formula, symmetry, system, theory, remark, result
orthorhombic Si2Ti, Fddd, "self-supporting film (orientation (010), thickness 3.09 nm), axes a, b, c in order of increasing length, 45 layers of atoms, two Si-terminated surfaces each truncated 0.72 Å above the next Ti layer, T = 300 K, J ∥ [100], using atomic-sphere projection weights", r2SCAN, -, "layer-resolved ballistic conductance fraction (layer 19 from the top, Si plane) 0.5 %; layer-resolved ballistic conductance fraction (layer 20 from the top, Ti plane) 5.0 %; layer-resolved ballistic conductance fraction (layer 21 from the top, Si plane) 0.6 %; layer-resolved ballistic conductance fraction (layer 22 from the top, Si plane) 0.6 %; layer-resolved ballistic conductance fraction (layer 23 from the top, Ti plane) 4.9 %; layer-resolved ballistic conductance fraction (layer 24 from the top, Si plane) 0.5 %"
RuAl, Pm-3m, "free-standing 1.12 nm thick (111) film, 13 atomic layers, both faces Al-terminated, with 6.5 O atoms/nm² adsorbed in an ordered layer on the top face, 300 K, current along [10-1], by projection on atomic spheres", r2SCAN, -, "layer-resolved ballistic conductance fraction (layer 6 from the top, Ru plane) 13.2 %; layer-resolved ballistic conductance fraction (layer 7 from the top, Al plane) 0.3 %; layer-resolved ballistic conductance fraction (layer 8 from the top, Ru plane) 15.5 %; layer-resolved ballistic conductance fraction (layer 9 from the top, Al plane) 0.4 %; layer-resolved ballistic conductance fraction (layer 10 from the top, Ru plane) 15.1 %; layer-resolved ballistic conductance fraction (layer 11 from the top, Al plane) 0.5 %"
tetragonal Al3Hf, I4/mmm, "self-supporting film (orientation (001), thickness 1.99 nm), D0_22, 9-layer slab with Al termination on both sides, T = 300 K, transport along [010], atomic-sphere projection", r2SCAN, -, "layer-resolved ballistic conductance fraction (layer 1 from the top, Al plane) 7.2 %; ballistic conductance projected onto layer 2 from the top (Al + Hf), normalized to the total 19.1 %; layer-resolved ballistic conductance fraction (layer 3 from the top, Al plane) 3.3 %; ballistic conductance projected onto layer 4 from the top (Al + Hf), normalized to the total 18.6 %; layer-resolved ballistic conductance fraction (layer 5 from the top, Al plane) 3.6 %"
hexagonal Ti, P63/mmc, "self-supporting film (orientation (10-11), thickness 2.9 nm), 26 atomic planes, top and bottom Ti-terminated, each 0.37 Å from the next plane inward as cut, 300 K, [1-210] transport direction, from projections on atom-centered spheres", r2SCAN, "magnetic here, unlike the bulk, perhaps spuriously; functionals differ widely on its moments", fraction of the ballistic conductance carried by layer 7 from the top 4.0 %; fraction of the ballistic conductance carried by layer 8 from the top 4.0 %; fraction of the ballistic conductance carried by layer 9 from the top 4.2 %; fraction of the ballistic conductance carried by layer 10 from the top 4.1 %; fraction of the ballistic conductance carried by layer 11 from the top 4.1 %; fraction of the ballistic conductance carried by layer 12 from the top 4.1 %
Re, P63/mmc, "free-standing 1.78 nm thick (0001) film, 8 atomic layers, 300 K, current along [11-20], by projection on atomic spheres", r2SCAN, -, fraction of the ballistic conductance carried by layer 1 from the top 15.1 %; fraction of the ballistic conductance carried by layer 2 from the top 10.1 %; fraction of the ballistic conductance carried by layer 3 from the top 12.3 %; fraction of the ballistic conductance carried by layer 4 from the top 12.5 %
cubic HfN, Fm-3m, "self-supporting film (orientation (111), thickness 1.17 nm), 9 atomic layers thick, Hf-terminated top and bottom, current in the [10-1] direction at 300 K, site-projected within atomic spheres", r2SCAN, "magnetic here, unlike the bulk, perhaps spuriously; functionals differ widely on its moments", "layer-resolved ballistic conductance fraction (layer 1 from the top, Hf plane) 23.2 %; layer-resolved ballistic conductance fraction (layer 2 from the top, N plane) 3.2 %; layer-resolved ballistic conductance fraction (layer 3 from the top, Hf plane) 9.2 %; layer-resolved ballistic conductance fraction (layer 4 from the top, N plane) 3.7 %; layer-resolved ballistic conductance fraction (layer 5 from the top, Hf plane) 21.5 %"
cubic Al2Au, Fm-3m, "self-supporting film (orientation (111), thickness 3.12 nm), 27-atomic-layer slab, Al-terminated on both sides, unrelaxed spacing of 0.87 Å to the subsurface Au layer, T = 300 K, transport along [10-1], projected onto atomic spheres", r2SCAN, -, "layer-resolved ballistic conductance fraction (layer 1 from the top, Al plane) 3.2 %; layer-resolved ballistic conductance fraction (layer 2 from the top, Au plane) 7.7 %; layer-resolved ballistic conductance fraction (layer 3 from the top, Al plane) 2.3 %; layer-resolved ballistic conductance fraction (layer 4 from the top, Al plane) 2.1 %; layer-resolved ballistic conductance fraction (layer 5 from the top, Au plane) 7.2 %; layer-resolved ballistic conductance fraction (layer 6 from the top, Al plane) 1.9 %"